With r2SCAN, we obtain for Zr2NbVN4 (Pmm2) a ρ_calc of 7.275 g/cm3, an average nearest-neighbor distance of 2.209 Å, an a-axis lattice constant of 3.043 Å, a lattice parameter b of 5.447 Å, a cell length c of 5.264 Å and a mean bond length between the V site and its 6 nearest neighbours of 2.199 Å. With r2SCAN, we obtain for Ga3Al5As8 (R3m) a ρ_calc of 4.287 g/cm3, an average nearest-neighbor distance of 2.456 Å, an a-axis lattice constant of 4.013 Å, a cell length c of 78.61 Å and a mean bond length between the As site and its 4 nearest neighbours of 2.457 Å. Calculations on TlInTeS4 (I-4) with r2SCAN yield a ρ_calc of 4.987 g/cm3, an average nearest-neighbor distance of 2.541 Å, an a-axis lattice constant of 7.441 Å, a cell length c of 6.917 Å, a mean interatomic distance between indium and its 4 nearest neighbouring atoms of 2.501 Å and a mean interatomic distance between thallium and its 4 nearest neighbouring atoms of 2.579 Å. With HSE06, we obtain for Ag2Bi2SeSF4 (Amm2) a ρ_calc of 6.413 g/cm3, an average nearest-neighbor distance of 2.349 Å, an a-axis lattice constant of 7.225 Å, a lattice parameter b of 3.900 Å, a cell length c of 15.08 Å and a mean interatomic distance between sulfur and its 2 nearest neighbouring atoms of 2.357 Å. Calculations on Fe3Zn (Pm-3m) with r2SCAN yield a ρ_calc of 7.995 g/cm3, an average nearest-neighbor distance of 2.576 Å, an a-axis lattice constant of 3.644 Å and a mean bond length between the Zn site and its 12 nearest neighbours of 2.576 Å. With PBEsol, we obtain for Cu2TeS (Cmc21) a ρ_calc of 6.047 g/cm3, an average nearest-neighbor distance of 2.310 Å, an a-axis lattice constant of 4.001 Å, a lattice parameter b of 9.926 Å, a cell length c of 7.932 Å and a mean radius of the first coordination shell around the copper site of 2.516 Å. Calculations on CaCd5As4 (P-3m1) with r2SCAN yield a ρ_calc of 6.313 g/cm3, an average nearest-neighbor distance of 2.775 Å, an a-axis lattice constant of 4.378 Å, a cell length c of 14.29 Å and a mean radius of the first coordination shell around the cadmium site of 2.814 Å. Calculations on GeSn2C3 (P3m1) with r2SCAN yield a ρ_calc of 6.516 g/cm3, an average nearest-neighbor distance of 2.082 Å, an a-axis lattice constant of 3.461 Å, a cell length c of 17.00 Å and a mean bond length between the Sn site and its 4 nearest neighbours of 2.153 Å. With r2SCAN, we obtain for Cd2TiSe2S2 (Fmm2) a ρ_calc of 4.270 g/cm3, an average nearest-neighbor distance of 2.386 Å, an a-axis lattice constant of 8.304 Å, a lattice parameter b of 8.538 Å, a cell length c of 10.85 Å and a mean bond length between the Ti site and its 4 nearest neighbours of 2.335 Å. With r2SCAN, we obtain for Nb4Pt (Fmmm) a ρ_calc of 10.82 g/cm3, an average nearest-neighbor distance of 2.773 Å, an a-axis lattice constant of 3.494 Å, a lattice parameter b of 4.360 Å, a cell length c of 22.83 Å and a mean bond length between the Pt site and its 12 nearest neighbours of 2.868 Å. In experiments on AuCu (tetra-auricupride, P4/mmm), the density is 15.03 g/cm³. With r2SCAN, we obtain for L11 AuCu a ρ_calc of 14.53 g/cm3, an average nearest-neighbor distance of 2.675 Å, an a-axis lattice constant of 2.856 Å, a cell length c of 12.64 Å and a mean bond length between the Cu site and its 12 nearest neighbours of 2.766 Å. With r2SCAN, we obtain for ZnTa2S6 (P42/mnm) a ρ_calc of 5.603 g/cm3, an average nearest-neighbor distance of 2.418 Å, an a-axis lattice constant of 5.878 Å, a cell length c of 10.63 Å and a mean bond length between the S site and its 3 nearest neighbours of 2.452 Å. Calculations on Mg2MnRuAl2 (Cmmm) with PBEsol yield a ρ_calc of 3.922 g/cm3, an average nearest-neighbor distance of 2.581 Å, a mean interatomic distance between ruthenium and its 10 nearest neighbouring atoms of 2.650 Å and a mean interatomic distance between manganese and its 10 nearest neighbouring atoms of 2.663 Å. With r2SCAN, we obtain for Ba2MgCdZn2Se6 (C2/m) a ρ_calc of 5.410 g/cm3, an average nearest-neighbor distance of 2.655 Å, an a-axis lattice constant of 14.05 Å, a lattice parameter b of 4.153 Å, a cell length c of 10.70 Å and a conventional unit cell angle β of 92.01 °. Measurements on Na0.5Bi0.5TiO3 (alloy, rhombohedral perovskite, R3c) find a density of 6.01 g/cm³ (ceramic, X-ray density, powder XRD Rietveld). Calculations on NaBiTi2O6 (bismuth sodium titanate) (Imm2) with r2SCAN yield a ρ_calc of 6.092 g/cm3, an average nearest-neighbor distance of 1.981 Å, an a-axis lattice constant of 5.508 Å, a lattice parameter b of 7.552 Å, a cell length c of 5.553 Å and a mean bond length between the Ti site and its 6 nearest neighbours of 1.971 Å. With r2SCAN, we obtain for Cd4Se3Te (Pmmm) a ρ_calc of 6.957 g/cm3, an average nearest-neighbor distance of 2.848 Å, an a-axis lattice constant of 4.080 Å, a lattice parameter b of 5.801 Å, a cell length c of 8.211 Å and a mean bond length between the Cd site and its 6 nearest neighbours of 2.897 Å. Calculations on Sr2STe (R-3m) with PBEsol yield a ρ_calc of 4.481 g/cm3, an average nearest-neighbor distance of 3.095 Å, an a-axis lattice constant of 4.428 Å, a cell length c of 21.93 Å and a mean bond length between the Sr site and its 6 nearest neighbours of 3.146 Å. Calculations on Ag2TiInO4 (C2/m) with PBEsol (remark: not the ground state) yield a ρ_calc of 6.819 g/cm3, an average nearest-neighbor distance of 2.076 Å, an a-axis lattice constant of 5.438 Å, a lattice parameter b of 3.131 Å, a cell length c of 12.65 Å and a conventional unit cell angle β of 90.06 °. With r2SCAN, we obtain for Sr2Cu2MgO2Se2 (I4/mmm) a ρ_calc of 5.688 g/cm3, an average nearest-neighbor distance of 2.367 Å, an a-axis lattice constant of 4.060 Å, a cell length c of 18.29 Å and a mean bond length between the Mg site and its 4 nearest neighbours of 2.030 Å. With r2SCAN, we obtain for Mg4Sn3GeN8 (P1) a ρ_calc of 4.958 g/cm3, an average nearest-neighbor distance of 2.005 Å, an a-axis lattice constant of 5.394 Å, a lattice parameter b of 5.811 Å, a cell length c of 6.818 Å and a mean interatomic distance between germanium and its 4 nearest neighbouring atoms of 1.882 Å. With r2SCAN, we obtain for TiMoC (R-3m) a ρ_calc of 6.804 g/cm3, an average nearest-neighbor distance of 2.104 Å, an a-axis lattice constant of 3.037 Å, a cell length c of 28.56 Å and a mean bond length between the Mo site and its 3 nearest neighbours of 2.114 Å. Calculations on Hf3LiAl2 (P4/mmm) with r2SCAN yield a ρ_calc of 8.697 g/cm3, an average nearest-neighbor distance of 2.935 Å, an a-axis lattice constant of 2.994 Å, a cell length c of 12.70 Å and a mean radius of the first coordination shell around the hafnium site of 3.058 Å. With r2SCAN, we obtain for NbWO4 (Cmmm) a ρ_calc of 8.275 g/cm3, an average nearest-neighbor distance of 1.989 Å, an a-axis lattice constant of 6.996 Å, a lattice parameter b of 7.054 Å, a cell length c of 2.771 Å and a mean bond length between the Nb site and its 6 nearest neighbours of 2.065 Å. With r2SCAN, we obtain for KAgSO4 (I-4) a ρ_calc of 3.073 g/cm3, an average nearest-neighbor distance of 1.771 Å, an a-axis lattice constant of 5.885 Å, a cell length c of 7.583 Å and a mean bond length between the K site and its 4 nearest neighbours of 2.654 Å.